{"formula": "SnZn3TeSe3", "sg": "Pm", "xc": "hybrid DFT (HSE06)", "calculated minimum direct band gap [eV]": 2.064}
{"formula": "Sc2Pt2Ni2ZnIn", "sg": "P-4m2", "xc": "optPBE-vdW", "cell volume per atom [Å³ per atom]": 16.2}
{"formula": "In-Ga-Al compound InGa2Al", "sg": "R-3m", "xc": "DFT-PBEsol", "ρλ figure of merit for c-axis transport [10⁻¹⁶ Ω m²]": 6.041}
{"formula": "La4Al3PtGe4 (lanthanum aluminum platinum germanide)", "sg": "C2", "xc": "optB86b-vdW", "remark": "doubtful: it includes the strain energy of another functional's geometry", "mixing energy relative to LaAlGe and LaPtGe in the I41md structure [meV/atom]": 5.521}
{"formula": "Hf2TaW2N5 (hafnium tantalum tungsten nitride)", "sg": "P3m1", "xc": "MACE-MPA-0 (machine-learned potential)", "Voigt–Reuss–Hill shear modulus [GPa]": 128.1, "VRH-averaged elastic modulus E [GPa]": 336.1, "elastic stiffness constant C11 [GPa]": 485.1, "elastic stiffness constant C12 [GPa]": 200.4, "elastic stiffness constant C13 [GPa]": 178.1, "elastic stiffness constant C33 [GPa]": 606.0}
{"formula": "Hf-Pt-Ni-Zn compound HfPtNiZn", "sg": "F-43m", "xc": "PET-OMat-S (machine-learned potential)", "remark": "without LO-TO splitting", "top zone-centre optical mode [cm-1]": 159}
{"formula": "B5N2P2As", "sg": "I-4m2", "case": "-1% uniaxial strain along [001]", "xc": "DFT (r2SCAN)", "strain energy [meV/atom]": 1.303, "uniaxial tensile stress (negative in compression) [GPa]": -4.093}
{"formula": "TlInTi2O7 (thallium indium titanium oxide)", "sg": "C2", "xc": "hybrid DFT (HSE06)", "remark": "doubtful: it includes the strain energy of another functional's geometry", "mixing energy relative to In2Ti2O7 and Tl2Ti2O7 in the C2/m structure [meV/atom]": -0.355}
{"formula": "Hg2GePbBi4", "sg": "I-4", "xc": "DFT (LDA)", "remark": "doubtful: it includes the strain energy of another functional's geometry", "ΔHf [eV atom⁻¹]": 0.21}
{"formula": "Mg-Mn-Co compound MgMnCo2", "sg": "P4/mmm", "case": "-2.25% biaxial strain parallel to (001), zero out-of-plane strain", "xc": "PET-OMat-S (machine-learned potential)", "remark": "without LO-TO splitting", "top zone-centre optical mode [cm-1]": 325}
{"formula": "Ta-Ag-Al compound TaAgAl", "sg": "I4mm", "xc": "DFT (r2SCAN)", "electrical resistivity at 300 K [μΩ-cm]": 28.3}
{"formula": "FeNi2Te4 (iron nickel telluride)", "sg": "C2/m", "case": "at p = 2.5 GPa", "xc": "DFT (r2SCAN)", "unit-cell parameter a [Å]": 12.34, "b [Å]": 3.871, "c lattice constant [Å]": 6.584, "density [g/cm³]": 8.354, "mean NN distance [Å]": 2.551, "shortest bond length from Te to its first coordination sphere [Å]": 2.540}
{"formula": "La2Y2PSbBi2", "sg": "P2/m", "case": "+2.4% biaxial strain parallel to (100), zero out-of-plane strain", "xc": "PET-MAD-S 1.6 (machine-learned potential)", "remark": "without LO-TO splitting", "top zone-centre optical mode [cm-1]": 196}
{"formula": "Ga2Al2As3Sb", "sg": "C2", "xc": "r2SCAN+rVV10", "harmonic mean of the directional hole effective masses [m_0]": 0.182}
{"formula": "1T-platinum disulfide", "case": "at p = 1.5 GPa", "observed": "PtS2 (P-3m1) at ambient pressure: band gap = 0.95 eV (layer-type structure)", "xc": "GW (G0W0@HSE06)", "calculated energy band gap [eV]": 1.05}
{"formula": "Cu-Ni-Co compound CuNiCo4", "sg": "F-43m", "xc": "DFT (r2SCAN)", "cell volume per atom [Å³ per atom]": 11.5}
{"formula": "TaSe2 (tantalum diselenide)", "sg": "R-3m", "xc": "HSE06+D3(BJ)", "DOS within ~0.2 eV of EF [states/eV per atom]": 0.410, "average Fermi velocity [10⁵ m/s]": 6.561}
{"formula": "ScAl2Si (scandium aluminum silicide)", "sg": "Cmcm", "xc": "DFT-PBEsol", "cell volume per atom [Å³ per atom]": 16.8}
{"formula": "KZnHgAlS4", "sg": "C2", "xc": "DFT-PBEsol", "harmonic mean of the directional hole effective masses [m_0]": 1.507, "Γ-point frequency of the computational cell's topmost phonon branch [cm-1]": 453.6}
{"formula": "CdHgSTe", "sg": "R3m", "case": "-2.4% (10-10) biaxial strain", "xc": "DFT (r2SCAN)", "remark": "without LO-TO splitting", "top zone-centre optical mode [cm-1]": 289}
{"formula": "Zr-Mo-Zn compound ZrMoZn4", "sg": "F-43m", "case": "+1% (111) biaxial strain", "xc": "DFT-PBEsol", "cell volume per atom [Å³ per atom]": 14.8}
{"formula": "Zn-Pd-Cu compound ZnPd2Cu", "sg": "Fm-3m", "case": "-0.8% (110) biaxial strain", "xc": "CHGNet 0.3.0 (machine-learned potential)", "lowest optical phonon frequency at Γ (imaginary shown as negative) [cm-1]": 101.7}
{"formula": "Co3CuN", "sg": "Pm-3m", "xc": "hybrid DFT (HSE06)", "lowest optical phonon frequency at Γ (imaginary shown as negative) [cm-1]": 162.3}
{"formula": "WN2 (tungsten dinitride)", "sg": "Fd-3m", "xc": "hybrid DFT (HSE06)", "calculated energy band gap [eV]": 1.35}
{"formula": "Rb3TeF", "sg": "Pm-3m", "case": "+3% biaxial strain parallel to (001), zero out-of-plane strain", "xc": "DFT (LDA)", "calculated energy band gap [eV]": 1.93}
{"formula": "Mg3BAsO3", "sg": "P63/mmc", "xc": "hybrid DFT (HSE06)", "calculated energy band gap [eV]": 1.50}
{"formula": "CdSn3O4", "sg": "Amm2", "case": "+2% biaxial strain in the (001) plane", "xc": "rVV10", "lowest optical phonon frequency at Γ (imaginary shown as negative) [cm-1]": 63.40}
{"formula": "Mg-Ti-Ru-Ir compound MgTiRuIr", "sg": "F-43m", "case": "+2% (111) biaxial strain", "xc": "DFT-PBEsol", "remark": "without LO-TO splitting", "top zone-centre optical mode [cm-1]": 356}
{"formula": "Zr2Pt2Se7Te", "sg": "P3m1", "case": "[1-100] axis strained uniaxially by +1.5%", "xc": "rVV10", "DOS within ~0.4 eV of EF [states/eV per atom]": 0.313, "strain energy [meV/atom]": 1.674, "uniaxial tensile stress (negative in compression) [GPa]": 1.449}
{"formula": "CsCl-type rhodium aluminide", "case": "[110] axis strained uniaxially by +2%", "xc": "r2SCAN+D3(BJ)", "calculated energy band gap [eV]": 0.00}
{"formula": "TiVRu2", "sg": "P4/mmm", "xc": "DFT-PBEsol", "compression modulus [GPa]": 255}
{"formula": "TiAlC2 (titanium aluminum carbide)", "sg": "P-6m2", "xc": "PET-OMat-S (machine-learned potential)", "compression modulus [GPa]": 173}